Computed values

With ωB97M(2)//PBE0-D3(BJ), we obtain for the gas-phase reaction VH4 → VH3 + H (remark: not checked against measurements) an enthalpy of bond dissociation at 298 K of 171.9 kJ/mol. Calculations on the gas-phase reaction PCl2(NCO) → PCl2 + NCO with CCSD(T)//PBE0-D3(BJ) (remark: not checked against measurements) yield an enthalpy of bond dissociation at 298 K of 342.7 kJ/mol. With PBE0-D3(BJ), we obtain for the gas-phase reaction SiCl3(acac) → SiCl3 + acac (acac: acetylacetonato) (remark: not checked against measurements) an enthalpy of bond dissociation at 298 K of 387.6 kJ/mol and a reaction entropy at 298 K and 1 bar of 212 J/(mol K). Calculations on the gas-phase reaction BF(OH)2 → BF(OH) + OH with ωB97M(2)//PBE0-D3(BJ) (remark: not checked against measurements) yield an enthalpy of bond dissociation at 298 K of 620.0 kJ/mol. With PBE0-D3(BJ), we obtain for the gas-phase reaction GaMe2Br → GaMe2 + Br (remark: not checked against measurements) an enthalpy of bond dissociation at 298 K of 396.3 kJ/mol and a reaction entropy at 298 K and 1 bar of 131 J/(mol K). With PBE0-D3(BJ), we obtain for the gas-phase reaction Mn(hfac)2 → Mn(hfac) + hfac (hfac: hexafluoroacetylacetonato) (remark: not checked against measurements) an enthalpy of bond dissociation at 298 K of 460.8 kJ/mol and a reaction entropy at 298 K and 1 bar of 216 J/(mol K). With ωB97M(2)//PBE0-D3(BJ), we obtain for the gas-phase reaction Se(SiH3)Cl → SeCl + SiH3 an enthalpy of bond dissociation at 298 K of 299.4 kJ/mol. Calculations on the gas-phase reaction TiCp2Me2 → TiCpMe2 + Cp with PBE0-D3(BJ) (remark: not checked against measurements) yield an enthalpy of bond dissociation at 298 K of 310.0 kJ/mol and a reaction entropy at 298 K and 1 bar of 259 J/(mol K). Calculations on the gas-phase reaction SiH3(NiPr2) → SiH3 + NiPr2 with PBE0-D3(BJ) (remark: not checked against measurements) yield an enthalpy of bond dissociation at 298 K of 347.4 kJ/mol and a reaction entropy at 298 K and 1 bar of 173 J/(mol K). Calculations on the gas-phase reaction PtI → Pt + I with CCSD(T)//PBE0-D3(BJ) (remark: not checked against measurements; spin-orbit coupling is treated only roughly; a ground state's spin is unsure; the program warned about an electronic state) yield an enthalpy of bond dissociation at 298 K of 220.5 kJ/mol. With PBE0-D3(BJ), we obtain for the gas-phase reaction Pd(C5Me5)2 → Pd(C5Me5) + C5Me5 (remark: not checked against measurements; a ground state's spin is unsure) an enthalpy of bond dissociation at 298 K of 253.6 kJ/mol and a reaction entropy at 298 K and 1 bar of 246 J/(mol K). Calculations on the gas-phase reaction Zn(NHtBu)2 → Zn(NHtBu) + NHtBu with CCSD(T)//PBE0-D3(BJ) (remark: not checked against measurements) yield an enthalpy of bond dissociation at 298 K of 348.9 kJ/mol. Calculations on the gas-phase reaction CoCp(CO)(NH3) → CoCp(NH3) + CO with CCSD(T)//PBE0-D3(BJ) (remark: a ground state's spin is unsure; the program warned about an electronic state) yield an enthalpy of bond dissociation at 298 K of 121.8 kJ/mol. With r²SCAN-D4//PBE0-D3(BJ), we obtain for the gas-phase reaction YCp3 → YCp2 + Cp (remark: not checked against measurements) an enthalpy of bond dissociation at 298 K of 382.6 kJ/mol. With r²SCAN-D4//PBE0-D3(BJ), we obtain for the gas-phase reaction SnMe(OMe)3 → Sn(OMe)3 + Me an enthalpy of bond dissociation at 298 K of 245.8 kJ/mol. Calculations on the gas-phase reaction Ga(iBu)Cl2 → GaCl2 + iBu with ωB97M-V//PBE0-D3(BJ) (remark: not checked against measurements) yield an enthalpy of bond dissociation at 298 K of 304.6 kJ/mol, a Gibbs energy change on reaction at 298 K and 1 bar of 247 kJ/mol, a Gibbs energy change on reaction at 500 K and 1 bar of 206 kJ/mol and a Gibbs energy change on reaction at 700 K and 1 bar of 166 kJ/mol. Calculations on the gas-phase reaction SbFCl2 → SbCl2 + F with ωB97M(2)//PBE0-D3(BJ) yield an enthalpy of bond dissociation at 298 K of 452.7 kJ/mol. Calculations on the gas-phase reaction Rh(Me-amd)(C2H4)2 → Rh(C2H4)2 + Me-amd (Me-amd: N,N'-dimethylacetamidinato) with ωB97M-V//PBE0-D3(BJ) (remark: not checked against measurements; unsure, as CCSD(T) disagrees) yield an enthalpy of bond dissociation at 298 K of 304.5 kJ/mol, a Gibbs energy change on reaction at 298 K and 1 bar of 249 kJ/mol, a Gibbs energy change on reaction at 500 K and 1 bar of 209 kJ/mol and a Gibbs energy change on reaction at 700 K and 1 bar of 170 kJ/mol. Calculations on the gas-phase reaction IrCp(vtms)(CO) → IrCp(CO) + SiMe3(vinyl) (vtms: vinyltrimethylsilane) with ωB97M(2)//PBE0-D3(BJ) (remark: not checked against measurements; a ground state's spin is unsure) yield an enthalpy of bond dissociation at 298 K of 280.6 kJ/mol. With r²SCAN-D4//PBE0-D3(BJ), we obtain for the gas-phase reaction Hf(NH2)(OMe)3 → Hf(NH2)(OMe)2 + OMe (remark: not checked against measurements) an enthalpy of bond dissociation at 298 K of 459.5 kJ/mol. Calculations on the gas-phase reaction Ti(CH2Ph)Cl3 → TiCl3 + CH2Ph with ωB97M-V//PBE0-D3(BJ) (remark: unsure, as CCSD(T) disagrees) yield an enthalpy of bond dissociation at 298 K of 162.3 kJ/mol, a Gibbs energy change on reaction at 298 K and 1 bar of 110 kJ/mol, a Gibbs energy change on reaction at 500 K and 1 bar of 71 kJ/mol and a Gibbs energy change on reaction at 700 K and 1 bar of 34 kJ/mol. With CCSD(T)//PBE0-D3(BJ), we obtain for the gas-phase reaction Sb(tBu)Cl2 → SbCl2 + tBu an enthalpy of bond dissociation at 298 K of 230.4 kJ/mol. Calculations on the gas-phase reaction YCp2(NiPr2) → YCp2 + NiPr2 with ωB97M-V//PBE0-D3(BJ) (remark: not checked against measurements) yield an enthalpy of bond dissociation at 298 K of 363.2 kJ/mol, a Gibbs energy change on reaction at 298 K and 1 bar of 301 kJ/mol, a Gibbs energy change on reaction at 500 K and 1 bar of 256 kJ/mol and a Gibbs energy change on reaction at 700 K and 1 bar of 212 kJ/mol. With CCSD(T)//PBE0-D3(BJ), we obtain for the gas-phase reaction SeH2 → SeH + H an enthalpy of bond dissociation at 298 K of 328.1 kJ/mol.